compound & space group & system & theory & remark & VBM depth below vacuum [eV] \\
\hline
Bi2BrCl5 & - & sheet & MS2 & doubtful & 7.71 \\
InGaAsP(010) surface & Pmc2$_{1}$, #26 & 14.3 Å thick & HSE06@PBE & - & 5.19 \\